First-principles data

trigonal N2SiZn (No. 156) / PBE+D3 / hole mass (harmonic mean over directions) 0.614 m_e
corundum-type In2O3 (No. 167) / GGA-PBEsol / hole mass (harmonic mean over directions) 1.601 m_e
monoclinic Ge2O6Sn (No. 5), -1% biaxial strain in the (010) plane / LDA (remark: doubtful: it relaxed to a cell whose proportions differ from the given one's by over 8%) / hole mass (harmonic mean over directions) 2.148 m_e / energy relative to the unstrained cell 0.693 meV/atom / mean in-plane stress, positive in tension -0.882 GPa
monoclinic S3TeZn4 (No. 8), at 6 GPa / GGA-PBE (remark: doubtful) / hole mass (harmonic mean over directions) 0.344 m_e
rhombohedral CdGeMgO6Si (No. 146), +3% biaxial strain in the (0001) plane / mBJ / hole mass (harmonic mean over directions) 2.501 m_e
rutile (O2Ti) / GGA-PBE / hole mass (harmonic mean over directions) 3.310 m_e; vs experimental value: O2Ti (anatase, I41/amd): hole mass 0.8 m_e
rhombohedral O3ScY (No. 155) / r²SCAN (remark: doubtful) / hole mass (harmonic mean over directions) 1.955 m_e
Pb2MgMoO6 (Fm-3m) / revPBE+U (remark: doubtful) / hole mass (harmonic mean over directions) 0.782 m_e
wurtzite OZn / PW91 / hole mass (harmonic mean over directions) 0.485 m_e; vs experimental value: hole mass 0.59 m_e (wurtzite)
tetragonal HfO9Sr3Zr2 (No. 123), +2% uniaxial strain along [001] / GGA-PBEsol / hole mass (harmonic mean over directions) 1.283 m_e / energy relative to the unstrained cell 5.077 meV/atom / uniaxial stress, positive in tension 5.877 GPa
HfZrGe2O8 (P-4m2) / GGA-PBEsol (remark: doubtful) / hole mass (harmonic mean over directions) 4.471 m_e
Ge3Si3N8 (C2), +1.2% uniaxial strain along [100] / GGA-PBE (remark: doubtful) / hole mass (harmonic mean over directions) 1.436 m_e